First-principles data

Calculations on HfCp2Me2 adsorbed on amorphous HfO2 with 6.7 OH per nm² (coverage 0.84 per nm², intact) with r²SCAN+rVV10 (remark: one small patch, and a learned potential made the glass) yield a shortest nonbonded distance from adsorbate H to surface Hf of 3.12 Å and a largest change in Hf-C bond length on adsorption of 0.036 Å.